HSE predicts that TiNb₇ (No. 123) has a density of electronic states g(E) within roughly 0.2 eV on either side of the Fermi level of 1.257 states/eV per atom.